When orthorhombic GdOI [Fddd, #70] is calculated with PBE+U, the cell length a is 8.066 Å, the lattice constant b is 11.49 Å and the c lattice constant is 12.28 Å.

We ran r2SCAN on wurtzite AlN [P63mc] and found that its calculated lowest direct bandgap is 4.932 eV. Measurements on it find a band gap of 6.02 eV (wurtzite, 298 K).